We ran PET-OMAD-S (machine-learned potential) on Cr3Si-type V3Ni (uniaxial [111] strain of -2%) and found that its average volume per atom is 12.1 Å3/atom.